Computed values

Q: What does r2SCAN+rVV10 give for the (103) surface of tetragonal WSi2 in I4/mmm?
A: The work function is 4.61 eV.
As measured, WSi2 (I4/mmm) has a work function of 4.7 eV (300 K).

Task: estimate the r²SCAN result for the (311) surface of TiTaRe₂ in P4/mmm.
Answer: work function 4.10 eV

Q: What does r²SCAN give for the (110) surface of NiCd in P4/mmm (no spin)?
A: The work function is 4.28 eV.

Q: What does r2SCAN+rVV10 give for the (010) surface of Ag₄Br in Cmcm?
A: The work function is 5.60 eV.

Q: What does r²SCAN give for the (210) surface of K₂IrVO₆ in Fm3̄m?
A: The work function is 4.78 eV.

Task: estimate the r²SCAN result for the (110) surface of NiZnAl₄ in P4/mcc (no spin).
Answer: work function 4.69 eV

Q: What does r2SCAN+rVV10 give for the (3-2-12) surface of Pb4Bi3 in R-3?
A: The work function is 4.00 eV.

Task: estimate the r²SCAN result for the (213̄0) surface of Hf₃Se₄ in P6₃/m.
Answer: work function 4.31 eV

Q: What does GGA-PBEsol give for the (101) surface of ScTi₂Os₃ in P4/mmm?
A: The work function is 3.84 eV.

Q: What does r2SCAN+rVV10 give for the (110) surface of CsSbCl₃ in Pm3̄m?
A: The work function is 4.49 eV.

Task: estimate the r²SCAN result for the (110) surface of HfZrCu₂ in P4mm.
Answer: work function 4.18 eV

Q: What does r²SCAN give for the (100) surface of PdCu₃Be₄ in I4/mmm?
A: The work function is 5.08 eV.